an isolated neutral Zn–Tl atom pair (lowest electronic state found, spin-unrestricted) was studied in scalar-relativistic r2SCAN, where its spin-squared expectation value ⟨S²⟩ at 0.8 Å equals 0.76, its spin-squared expectation value ⟨S²⟩ at 0.9 Å equals 0.76, its spin-squared expectation value ⟨S²⟩ at 1 Å equals 0.76, its spin-squared expectation value ⟨S²⟩ at 1.1 Å equals 3.76, its spin-squared expectation value ⟨S²⟩ at 1.2 Å equals 3.76 and its spin-squared expectation value ⟨S²⟩ at 1.3 Å equals 3.76.

Within ωB97M-V//ωB97X-D3(BJ), the vapor-phase ligand metathesis of TaI5 with AlCl3 giving TaClI4 and AlCl2I (remark: not checked against measurements) is found to have an enthalpy of reaction at 298 K of -7.3 kJ mol⁻¹, a reaction Gibbs free energy (T = 100 °C, p = 1 bar) of -14.6 kJ mol⁻¹, a reaction Gibbs free energy (T = 200 °C, p = 1 bar) of -16.9 kJ mol⁻¹, a reaction Gibbs free energy (T = 300 °C, p = 1 bar) of -19.2 kJ mol⁻¹ and a reaction Gibbs free energy (T = 400 °C, p = 1 bar) of -21.5 kJ mol⁻¹.

Within PBEsol, polar orthorhombic (Pca21) ZrO2 with Ce on 18.8% of the cation sites (stress-free, one quasi-random Zr26Ce6O64 cell) (remark: not checked against measurements) is found to have a bulk modulus K (VRH) of 207 GPa and a modulus of rigidity (Hill average) of 88 GPa.

the dissociation of adsorbed CH3CH2OH into adsorbed CH3CH2O and H on Ru(0001) with 1.9 preadsorbed Cp ligands per nm² (1.59 nm² cell) was studied in harmonic transition-state theory on optB88-vdW//rev-vdW-DF2 (remark: the same calculation in rev-vdW-DF2 missed its lab check on clean surfaces' barriers; any barrier to entering the layer is left out), where its log10 γ (reaction probability per gas-phase collision with the surface, no blocking by the layer, 300 °C) equals -0.8.

Within r2SCAN with semicore states, an O atom (bonded to 1 In and 2 Zn at 1.89 to 2.06 Å) in amorphous In-Ga-Zn-O (In:Ga:Zn = 2:1:1) (defect-free, quenched sample 7) (remark: such values missed their lab check; a learned potential made the glass) is found to have a ¹⁷O quadrupole coupling constant (C_Q) of 3.83 MHz.

Within r2SCAN on r2SCAN+rVV10 geometries, a Si atom (in Cl3H2HfO3Si; bonded to 3 O, and to O of the surface) of the adsorbed product of the step Si-O-H* + HfCl4 → Si-O-HfCl3* + HCl (earlier: SiCl4 binds at O-H and loses Cl as HCl, then H2O replaces the grafted group's Cl with OH, releasing HCl (three times)) on α-cristobalite SiO2 (101) with silanol number α_OH = 4.9 nm⁻² (single silanols) (coverage 0.61 per nm²) (remark: the product may have lower forms) is found to have an atoms-in-molecules (AIM) charge on Si in the ground state of 3.22 e, a Q_Bader of Si (final state, incl. core-hole charge) of 3.48 e and an increase in the adsorbate's Bader electron population with the core hole (an overestimate of the charge transfer) of 0.21.

Within scalar-relativistic Hartree-Fock, an isolated neutral Be–Tl atom pair (lowest electronic state found, classical scattering by the repulsive part of the potential, by centre-of-mass energy) (remark: not checked against measurements) is found to have a σ_m at 100 eV of 2.70 Å², a σ_m at 300 eV of 1.51 Å², a σ_m at 1000 eV of 0.686 Å² and a σ_m at 3000 eV of 0.300 Å².

the aqueous oxidation of the Si-Si bond of Si(BH3⁻)(SiH3)(OH)-SiH3 (a cluster model of silicon with boron) by HO2⁻ (3 further explicit waters, etchant at 1 mol/L, multistep oxidation) was studied in DLPNO-CCSD(T)/CBS//B3LYP-D4 plus ωB97M-V/SMD solvation (remark: this method missed its lab check; continuum solvation is poor at so high a charge), where its Gibbs free energy of association of the separated reactants into the reactant complex at 25 °C equals 15.1 kJ mol⁻¹, its Gibbs free energy of the first transition state (Si-O bond formation) relative to the separated reactants at 25 °C equals 42.9 kJ mol⁻¹, its free energy ΔG_int at 25 °C of the reaction intermediate prior to bond scission relative to the free reactants equals 37.5 kJ mol⁻¹, its Gibbs free energy of TS2 (Si–O bond formation, Si–Si and O–O bond cleavage) relative to the separated reactants at 25 °C equals 53.5 kJ mol⁻¹ and its ΔG of the product complex vs. separated reactants (25 °C) equals -515.5 kJ mol⁻¹.

Within r2SCAN ΔSCF, Al on Ga's site next to interstitial O in beta-Ga2O3 [C2/m] (charge -2, on the Ga site with 6 O at 1.94 to 2.08 Å, atom: O with 4 Ga at 2.03 to 2.07 Å and 3 O at 2.38 to 2.41 Å, part of the defect) (remark: such values missed their lab check) is found to have an O 1s XPS chemical shift vs. the mean of all oxygen sites in the defect-free crystal of -2.26 eV, an initial-state term of ΔE_B(O 1s) (reference: mean over O sites in the perfect lattice) of -2.01 eV and a final-state contribution to the O 1s core-level shift relative to the average over O sites in the perfect crystal of -0.25 eV.

Pca2₁ HfO2 with 6.25% Pb on cation sites, compensated by vacancies on 3.12% of O sites (stress-free, one quasi-random Hf30Pb2O62 cell) was studied in HSE06, where its mean strain-clamped static permittivity, electronic plus ionic equals 22.0, its κ along the long axis a (static, fixed strain) equals 20.3, its ε_22^S (static) equals 22.4 and its ε_cc(0) at fixed strain, c being the polar axis equals 23.3.

Si_N in gallium nitride (net spin 1 μB at charge +2 and 2 μB at charge +1, in a metastable form at charge +2) was studied in HSE06 (remark: one charge is never the lowest (negative U); the same atoms are lower as another defect; such values missed their lab check), where its relaxation energy in charge state +2, from the equilibrium geometry of charge state +1 equals 0.43 eV, its S (q = +2, from the q = +1 geometry) equals 11, its effective mode energy in charge state +2, one-dimensional +2/+1 configuration coordinate equals 30 meV, its relaxation energy in charge state +1, from the equilibrium geometry of charge state +2 equals 0.54 eV, its S (q = +1, from the q = +2 geometry) equals 13 and its effective mode energy in charge state +1, one-dimensional +2/+1 configuration coordinate equals 36 meV.

A surface Cu atom (bonded to 9 Cu, and to C of the adsorbate; 0.2 Å above the adsorbate-free surface's top heavy atom; one of 2 alike) beside intact adsorbed hexafluorobutadiene on pristine Cu(111) (coverage 1.14 per nm²) was studied in r2SCAN on r2SCAN+rVV10 geometries, where its atoms-in-molecules (AIM) charge on Cu in the ground state equals 0.10 e and its Q_Bader of Cu (final state, incl. core-hole charge) equals 0.59 e.

the gas-phase dissociative electron attachment e⁻ + SiMe3(OH) → SiMe2(OH)⁻ + CH3 was studied in r2SCAN-D4//ωB97X-D3(BJ) (remark: not checked against measurements), where its thermochemical onset at 0 K equals 2.92 eV.

Within ωB97M-V without VV10//ωB97X-D3(BJ), gaseous BH2(iPr) (name: isopropylborane) (remark: not checked against measurements) is found to have a mean static electronic polarizability ⟨α⟩ of 8.11 Å3.

Within r2SCAN, an O atom (of a hydroxyl; neighbours Ga at 1.96 Å (which has 4 O), In at 2.23 Å (5 O), Zn at 2.25 Å (4 O); H at 0.969 Å; 0.97 Å from the defect) at interstitial H (charge -1; as a hydroxyl; nearest metals Ga at 2.4 Å, Zn at 2.6 Å, In at 2.6 Å, Ga at 3.0 Å and Ga at 3.1 Å) in low-density amorphous InGaZnO4 (4.75 g/cm³) (remark: such values missed their lab check; a learned potential made the glass; metals trap two of the electrons, and in HSE06 such forms are almost never as stable as charge +1; includes a lasting rearrangement of the glass) is found to have a ¹⁷O quadrupole coupling constant (C_Q) of -7.07 MHz and an electric field gradient asymmetry parameter of 0.58.

N on O's site in a stack of amorphous HfO2 and amorphous SiO2 between TiN(001) electrodes with 1.7 more O per nm² (2.1 Å from the electrode's outer plane at interface 2 (with the amorphous SiO2), at a site bonded to 1 Si + 1 Ti, 8.6×10¹³ per cm²) was studied in LAK (remark: one site in one model; not checked against measurements), where its defect formation energy at the electrode Fermi level, referenced to N2 and O2 molecules equals 3.74 eV.

CO2(ads) on β-Si3N4(0001), surface termination 6.0 OH/nm² + 6.0 NH/nm² (coverage 0.67 per nm², intact) was studied in r2SCAN+rVV10 (remark: the surface is metastable, as it has a lower form), where its min. nonbonded d(O···H), O in adsorbate, H in surface equals 2.37 angstrom and its largest C-O bond length change, adsorbed minus free molecule equals 0.005 angstrom.

Within PBEsol, the band of the rock of CH3 bonded to Si (mixed with the antisymmetric Si-C stretch of CH3 bonded to Si; the 2nd highest in wavenumber of 3 such; 2 modes per cell) at the reacting site after the step Si-H* + SiMe3(NMe2) → Si-SiMe3* + HNMe2 on H-terminated Si(111) (one H per surface Si atom) (1.2 nm² cell) (remark: the product may have lower forms) is found to have a harmonic vibrational frequency (intensity-weighted average) of 725 cm-1.

Within r2SCAN+rVV10//rev-vdW-DF2, Mo(PF3)6/β-Mo2N(001) (mixed Mo/N termination) (remark: the same calculation in rev-vdW-DF2 missed its lab check) is found to have an adsorption energy (negative values indicate binding) of -0.91 eV and a formation energy w.r.t. Mo(s) + HF(g) + PH3(g) + H2(g) of -13.65 eV.

Within ωB97M-V//ωB97X-D3(BJ), gaseous W(CO)5(PH3) (name: pentacarbonyl(phosphine)tungsten) (remark: not checked against measurements; far from the other functionals) is found to have a VIE of 7.73 eV and an adiabatic ionisation energy of 7.53 eV.

A top La atom (originally bonded to 8 Cl) carrying 1 I (the surface has 1 Cl fewer) on LaCl3 (10-10) (1.96 nm² cell) was studied in r2SCAN+rVV10, where its Bader charge of the La atom equals 2.11 e, its outward shift of the La atom equals 0.01 angstrom, its bond length from the La atom to its nearest bonded surface atom equals 2.87 angstrom and its number of surface bonds retained by the La atom equals 7.

the gas-phase reaction WCl → W + Cl was studied in a collision-limit estimate on PBE0-D3(BJ) (remark: not checked against measurements; a ground state's spin is unsure), where its log10(k∞,max/s⁻¹) at 200 °C equals -30.1, its log10(k∞,max/s⁻¹) at 300 °C equals -22.3 and its log10(k∞,max/s⁻¹) at 400 °C equals -16.9.

Al on Hf's site next to a vacancy of O in monoclinic HfO2 [P21/c] (charge 0, spin 1/2, on the O site with 3 Hf at a mean 2.08 Å, about C1 symmetry, nucleus: Hf with 6 O at 2.03 to 2.22 Å, with the most spin) was studied in PBEsol on HSE06 geometries (remark: hardly checked against measurements for such a metal; the orbital term is left out, and may be large; the isotropic part lacks core polarization), where its A_iso(¹⁷⁷Hf) equals 208 MHz and its ¹⁷⁷Hf dipolar HFC A_dip (A∥ = A_iso + 2A_dip) equals 13.7 MHz.

Within RPBE//rev-vdW-DF2, the reaction CH2CHCH* + O* → CHCHCH* + OH* on Mo(110) (remark: not checked against measurements) is found to have a ΔE of reaction with adsorbates at infinite separation of 0.75 eV.

Within HSE06-D3(BJ)//r2SCAN+rVV10, the reaction AsH2C(CH3)3(g) → AsHC(CH3)3* + H* (dissociative adsorption) at the two atoms of one dimer (bare Ge and bare Ge) on otherwise hydrogen-covered germanium (001)-(2×1) surface (2.56 nm² cell) (remark: r2SCAN+rVV10 missed its lab check on barriers) is found to have a forward reaction barrier from the adsorbed state of 0.69 eV, a TS energy vs. separated reactants of -0.72 eV and an activation energy of the reverse reaction of 1.51 eV.

Within r2SCAN+rVV10, an anatase cell of 8 TiO2 units with 1 Er and 1 Ta occupying Ti positions (lowest arrangement found, stress-free, space group P1, the ideal anatase cell's axes a ≤ b) (remark: not checked against measurements; includes local shifts around the defects) is found to have a mean Ti polar displacement ⟨u_a⟩ of 0.002 angstrom, a mean Ti polar displacement ⟨u_b⟩ of 0.013 angstrom and a c component of the average Ti polar displacement of 0.052 angstrom.

Within RPBE, the H2O adsorption complex on clean Ta(110) (coverage 0.81 per nm², intact) (remark: at best metastable, as a reacted form is lower in r2SCAN+rVV10) is found to have a shortest O-Ta bond length between adsorbate and surface of 2.53 angstrom.

Within HSE06 on r2SCAN geometries, the 54 Zn atoms in amorphous indium-zinc oxide (1:3 In:Zn) (defect-free, quenched sample 2) (remark: such values missed their lab check; a learned potential made the glass) is found to have an avg. ⁶⁷Zn QCC magnitude (C_Q, all sites) of 20.2 MHz, a site-averaged magnitude of the ⁶⁷Zn NMR quadrupolar coupling C_Q (38 sites with 4 O in the first coordination shell) of 19.8 MHz and a site-averaged magnitude of the ⁶⁷Zn NMR quadrupolar coupling C_Q (15 sites with 5 O in the first coordination shell) of 19.6 MHz.

Within r2SCAN, an O atom (bonded to 2 In and 2 Zn; 3.21 Å from the defect) at an O vacancy holding one H (charge +1; as H on metal; the missing O was bonded to 2 In and 2 Zn; nearest metals Zn at 2.0 Å, In at 2.3 Å, Zn at 2.4 Å, In at 2.5 Å and Zn at 2.9 Å) in amorphous In-Ga-Zn-O (In:Ga:Zn = 5:1:6) (remark: such values missed their lab check; a learned potential made the glass) is found to have a ¹⁷O quadrupole coupling constant (C_Q) of 2.96 MHz and an electric field gradient asymmetry parameter of 0.86.

Within LAK on r2SCAN geometries, an O atom (bonded to 1 In, 1 Ga and 1 Zn; 3.66 Å from the defect) at interstitial H (charge +1; as a hydroxyl; nearest metals Zn at 2.4 Å, Ga at 2.4 Å, In at 2.4 Å, Ga at 2.8 Å and In at 2.8 Å) in amorphous In-Ga-Zn-O (In:Ga:Zn = 1:2:1) (remark: such values missed their lab check; a learned potential made the glass) is found to have a ¹⁷O quadrupole coupling constant (C_Q) of 3.65 MHz.

Within HSE06, a Ge atom (bonded to 3 Si at 2.37 to 2.42 Å and 1 Ge at 2.38 Å; 3.9 Å from the defect's centre; 4.9 Å into the Si0.75Ge0.25 from the interface) at a Si vacancy (charge -2; 4.8 Å into the Si0.75Ge0.25 from the interface) in a stack of SiO2 on (001)-oriented Si0.75Ge0.25 strained to match the silicon lattice (remark: one small model of the interface; the alloy is an ordered stand-in) is found to have a ground-state intrinsic atomic orbital charge q_IAO of Ge of -0.09 e.

Within transition-state theory on rev-vdW-DF2 on r2SCAN+rVV10 geometries, one HCl molecule in hydrogenated amorphous silicon (a-Si:H) containing 10% hydrogen (H12Si108 supercell) (remark: not checked against measurements; a learned potential made the glass; for the intact gas, which may also react with the glass; may be too low, as a cell with no path isn't counted; uncertain by an order of magnitude or more; a real film may be far more permeable) is found to have a decadic logarithm of the gas permeability coefficient in mol/(m s Pa), low-concentration limit, 25 °C, median of 2 model cells of -53.9, a decadic logarithm of the gas permeability coefficient in mol/(m s Pa), low-concentration limit, 200 °C, median of 2 model cells of -39.7 and a decadic logarithm of the gas permeability coefficient in mol/(m s Pa), low-concentration limit, 400 °C, median of 2 model cells of -32.5.